DFT results

With a mean-field microkinetic model on optB88-vdW//rev-vdW-DF2 (worse than guessing on published processes), we obtain for thermal ALD of Mo on Mo(110) using MoOF4 and HCHO (doses: 10 Pa for 2 s then 100 Pa for 10 s, with 5 s purges) (remark: this model missed its lab check; saturation is unsure, as dense layers rebuild the surface; no growth of Mo, with solid C favoured; that may be false, as this functional puts deposition too far uphill; not yet steady) a net Mo deposition per ALD cycle at 400 °C of 0.00 atoms/nm².